Computed values

Within PBEsol at r²SCAN's lattice, interstitial hydrogen (H(i)) in cubic boron arsenide (F-43m) (defect charge +1, Cs point symmetry) is found to have a H-B bond distance at the defect in the 64-site cell with one k-point of 1.258 Å.